Simulation summary

1. α-cristobalite SiO2(101) with 4.9 single silanols per nm², reaction O-H* + BMe3 → O-BMe2* + CH4 (first ligand exchange), 1.63 nm² cell: transition-state theory on r2SCAN+rVV10 (remark: this method missed its lab check on barriers) base-10 logarithm of the forward reaction rate (s⁻¹ per vacant site) for the gaseous reactant at 1 Torr and 100 °C -7.0, base-10 logarithm of the forward reaction rate (s⁻¹ per vacant site) for the gaseous reactant at 1 Torr and 200 °C -5.5, base-10 logarithm of the forward reaction rate (s⁻¹ per vacant site) for the gaseous reactant at 1 Torr and 300 °C -4.5, base-10 logarithm of the forward reaction rate (s⁻¹ per vacant site) for the gaseous reactant at 1 Torr and 400 °C -3.8, base-10 logarithm of the forward reaction rate constant (s⁻¹) from the adsorbed complex at 100 °C -0.4, base-10 logarithm of the forward reaction rate constant (s⁻¹) from the adsorbed complex at 200 °C 2.0
2. (2×1) Si0.5Ge0.5(100) with one hydrogen atom chemisorbed on each atom of the surface dimers, etch step (*Ge)(*GeH)(*Si)Si(OH) + H2O(g) → (*Ge)(*GeH)Si(OH)2 + *SiH (H2O breaking the Si-Si back bond), central Si, starting bonds to O/Si/Ge/Ge = 1.66/2.36/2.40/2.47 Å, dissociation of the 2.36 Å bond, 1.22 nm² per cell: transition-state theory on RPBE//r2SCAN+rVV10 (remark: r2SCAN+rVV10 missed its lab check on barriers; one random arrangement of the alloy) base-10 logarithm of the reaction rate in s⁻¹ per unoccupied site, starting from the gaseous reactant at 1 Torr and 25 °C -24.0, base-10 logarithm of the reaction rate in s⁻¹ per unoccupied site, starting from the gaseous reactant at 1 Torr and 250 °C -12.9, base-10 logarithm of the reaction rate in s⁻¹ per unoccupied site, starting from the gaseous reactant at 1 Torr and 600 °C -6.8
3. 2×1 reconstruction of the clean Si(001) surface, reaction SiH4(g) → SiH3* + H* (dissociative adsorption) at facing atoms of two dimer rows (bare Si and bare Si), 2.36 nm² simulation cell: transition-state theory on HSE06-D3(BJ)//r2SCAN+rVV10 (remark: r2SCAN+rVV10 missed its lab check on barriers; a state with two lone dangling bonds may have a lower, spin-polarized form) log₁₀ of the rate of crossing the barrier from the gas, per free site, in s⁻¹, at p = 1 Torr and T = 1000 °C 4.6
4. β-Si3N4(0001) with 6.0 NH2 and 6.0 NH per nm², etch step (*N)2(*NH)GeF + HCl(g) → (*N)2GeClF···*NH2 (HCl adding across the Ge-N back bond (to *NH); Ge in place of the reacting Si atom), 1.50 nm² cell: transition-state theory on r2SCAN+rVV10 (remark: this method missed its lab check on barriers; a higher saddle may lie on the way) base-10 logarithm of the reaction rate in s⁻¹ per unoccupied site, starting from the gaseous reactant at 1 Torr and 250 °C 0.6, base-10 logarithm of the reaction rate in s⁻¹ per unoccupied site, starting from the gaseous reactant at 1 Torr and 600 °C 1.4